α-gallium mononitride, P_N–B_Ga center, charge +1, spin 1/2, about Cs symmetry, nucleus: Ga with 4 N at 1.95 to 2.09 Å, 3.1 Å from the atom with the most spin by PBEsol on HSE06 geometries (remark: this charge is never the stable one; the isotropic part lacks core polarization) -> isotropic hf interaction constant a of ⁶⁹Ga -16.8 MHz, anisotropic part (A∥ − a_iso)/2 of the ⁶⁹Ga hyperfine interaction 1.85 MHz
beta-gallium sesquioxide, S_O–C_O center, charge +1, spin 1/2, on the O site with 3 Ga at a mean 1.91 Å and the O site with 3 Ga at a mean 1.91 Å, about C1 symmetry, nucleus: Ga with 5 O at 1.92 to 2.02 Å, 2.64 Å from the atom with the most spin by HSE06 (remark: this charge is never the stable one; the isotropic part lacks core polarization) -> isotropic hf interaction constant a of ⁶⁹Ga 34.2 MHz, anisotropic part (A∥ − a_iso)/2 of the ⁶⁹Ga hyperfine interaction 7.40 MHz